Computed values

We ran DFT-r2SCAN on the (110) surface of Pb5STe4 (C2/m) (8.5 Å film) and found that its E_vac − E_VBM is 4.79 eV.

We ran r²SCAN+rVV10 on the (100) surface of BaCrO₄ (barium chromium oxide) (Cmcm) (7.7 Å film) and found that its E_vac − E_VBM is 7.39 eV.

When a two-dimensional (2D) nanosheet of ZrS₂IBr (P1̄) (1 layer) is calculated with TM, the E_vac − E_VBM is 6.14 eV.

We ran DFT-r2SCAN on the (10-10) surface of In2S (P31m) (5.7 Å film) and found that its E_vac − E_VBM is 4.08 eV.

We ran DFT (LDA) on HfSnGe₂O₈(100) surface (Cmmm) (9.7 Å film) and found that its E_vac − E_VBM is 8.06 eV.

When a Cl atom occupying a Br lattice site (ClBr) (next to 3 Na and 3 Sn) in a sheet of NaSnBr₃ (sodium tin bromide) (1 in 12) is calculated with DFT (LDA), the E_vac − E_VBM is 6.60 eV.

When the (001) surface of YScO3 (Pnma) (10.8 Å film) is calculated with DFT-HSE06, the E_vac − E_VBM is 6.49 eV.

When CdZn₂S₂Te(112̄0) surface (P3m1) (10.2 Å film) is calculated with r²SCAN+D3(BJ), the E_vac − E_VBM is 5.58 eV.

We ran r²SCAN+rVV10 on a two-dimensional (2D) nanosheet of Cr₂Se₂ClI (Pmm2) (1 layer) (remark: doubtful) and found that its E_vac − E_VBM is 6.42 eV.

When the (110) surface of In-Ga-Bi compound InGaBi₂ (I4̄2d) (4.6 Å film) is calculated with DFT-PBEsol, the E_vac − E_VBM is 4.42 eV.

When the (112̄0) surface of Rb₂LiAlF₆ (rubidium lithium aluminum fluoride) (P3̄m1) (11.7 Å film) is calculated with r²SCAN+SOC, the E_vac − E_VBM is 7.61 eV.

We ran DFT (LDA) on the (100) surface of Hg₃ZnSe₄ (mercury zinc selenide) (I4̄2m) (15.0 Å film) and found that its E_vac − E_VBM is 5.87 eV.